Zn in place of one N atom in the top plane of the N-terminated ε-TaN(10-11) surface, Zn relaxes off the site by RPBE on rescaled rev-vdW-DF2 geometries (remark: the same calculation in rev-vdW-DF2 missed its lab check on pure metals; metastable, as the impurity lies lower away from the site) → energy to substitute Zn for N, with Zn from Zn(s) and N released as gaseous NH$_{3}$ minus 3/2 H$_{2}$ 1.63 eV, E$_{seg}$ (vs. equivalent site 4.8 Å deep, negative when this site is preferred) -5.19 eV
hafnium oxide (Pca2$_{1}$), La-on-Hf substitution next to an O-site vacancy (LaHf–VO), charge 0, spin 1/2, on the O site with 3 Hf at a mean 2.10 Å, about C1 symmetry, nucleus: Hf with 7 O at 2.02 to 2.26 Å, 3.5 Å from the atom with the most spin by HSE06 (remark: hardly checked against measurements for such a metal; the electron may be partly the host's own; the orbital term is left out, and may be large; the isotropic part lacks core polarization) → isotropic hyperfine coupling constant of ¹⁷⁷Hf 22.0 MHz, ¹⁷⁷Hf anisotropic hyperfine parameter b (A∥ = a + 2b) 0.74 MHz
CoCl2 adsorbed on Si-terminated CoSi2(111) precovered with 10.8 H per nm², 1.12 nm² cell by optB88-vdW//rev-vdW-DF2 (remark: the same calculation in rev-vdW-DF2 missed its lab check on clean surfaces) → ΔE$_{ads}$ (negative for stable adsorption) -3.33 eV, coverage-induced change in adsorption energy from the clean surface (positive if weaker) 0.04 eV
rutile GeO2 (P42/mnm), Co on Ge's site, charge -1, atom: Ge with 6 O at 1.85 to 1.92 Å, 2.8 Å from the defect by HSE06 ΔSCF on r2SCAN geometries (remark: such values missed their lab check) → Ge 2p core-level shift relative to the perfect crystal -0.53 eV
NH$_{2}$/NH-terminated β-Si$_{3}$N$_{4}$(0001) (6.0 and 6.0 nm⁻², respectively), reaction N-H* + GeF4 → N-GeF3* + HF (first ligand exchange), simulation box cross-sectional area: 1.50 nm2 by transition-state theory on RPBE//r2SCAN+rVV10 (remark: r2SCAN+rVV10 missed its lab check on barriers) → lg(r/s⁻¹) per vacant site for reaction from the gas phase at 300 °C and 1 Torr -1.8, lg(r/s⁻¹) per vacant site for reaction from the gas phase at 400 °C and 1 Torr -1.3, log10 of the rate constant (s⁻¹) for reaction from the adsorbed state at 100 °C 3.5, log10 of the rate constant (s⁻¹) for reaction from the adsorbed state at 200 °C 5.5, log10 of the rate constant (s⁻¹) for reaction from the adsorbed state at 300 °C 6.9, log10 of the rate constant (s⁻¹) for reaction from the adsorbed state at 400 °C 7.8
(010)-oriented NiSi (Pnma axes, b shortest) with 14.2 oxygen atoms per square nanometer adsorbed on its previously bare surface, periodic surface cell, 1.13 nm² in area by r2SCAN+rVV10 (remark: a rebuilt layer, which a real surface needn't reach; the starting surface has a lower form) → n$_{bb}$,broken per simulation cell 45
zinc orthostannate (P4$_{1}$22), interstitial N atom (N$_{\mathrm{i}}$), at the chemical-potential limit giving the lowest formation energy, Δμ(N) = -1.03 eV (elemental reference) by r2SCAN with HSE06 band edges (remark: a lower state may be missing; not checked against measurements) → formation energy at the VBM for charge state +2 1.86 eV, formation energy at the VBM for charge state +1 3.16 eV, formation energy at the VBM for charge state 0 5.38 eV, formation energy at the VBM for charge state -1 8.60 eV, defect formation energy with E$_{F}$ halfway between the VBM and CBM 4.79 eV
SiH2I2 adsorbed on Si-terminated tetragonal WSi2(112) precovered with 12.9 O per nm², 1.24 nm² cell by r2SCAN+rVV10//rev-vdW-DF2 (remark: the same calculation in rev-vdW-DF2 missed its lab check on clean surfaces; the surface itself rearranges; it may split as it lands; may include a further rebuilding of the surface) → ΔE$_{ads}$ (negative for stable adsorption) -0.86 eV